Simulation summary

## MgZr5In6 (P-1), Sc atom occupying a Zr lattice site (next to 8 In, 1 Mg and 3 Zr), 1 in 10
r2SCAN+SOC results
density of states within about 0.4 eV of the Fermi energy: 0.550 states/eV per atom

## Ti4Al5 (I4/mmm), neutral Ti-on-Al antisite defect (next to 8 Al and 4 Ti), 27-atom cell, Al-rich
r²SCAN results
defect formation enthalpy ΔH_f: 1.84 eV

## Co2PtNi2Al5 (P4mm), neutral Pt-on-Co antisite defect (site 2 of 2), 40-atom cell
r²SCAN results
density of states within about 0.4 eV of the Fermi energy: 0.374 states/eV per atom
spin polarisation near the Fermi level: 13.67 %
largest atomic spin magnetic moment: 0.902 Bohr magnetons

## Zr2WMoC4 (P2/m), neutral W-on-Mo antisite, 32-atom cell, from the pure elements
HSE06 results
remark: doubtful: it includes the strain energy of another functional's geometry
defect formation enthalpy ΔH_f: -0.03 eV